formula	symmetry	system	functional	remark	surface energy [J/m2]
SnPbTe2	R-3m	(10-17) surface plane	r2SCAN+rVV10	-	0.4
IrZr2	I4/mcm	(110) surface plane	DFT-PBE	-	1.8
RhOs2LaB2	Cmmm	(010) surface plane, another cut	DFT-r2SCAN	-	2.1
dihafnium silicide	I4/mcm	(211) surface plane	DFT-r2SCAN	-	2.3
CoLu2	I4/mcm	(100) surface plane	DFT-r2SCAN	-	1.0
AgCoS2	R3m	(10-17) surface, no spin	r2SCAN+rVV10	may be polar	1.0
PtEr2	Pnma	(011) surface plane	DFT-r2SCAN	-	1.3
AgNi2Mg3La3	P-62m	(21-30) surface plane, no spin	DFT-r2SCAN	-	0.9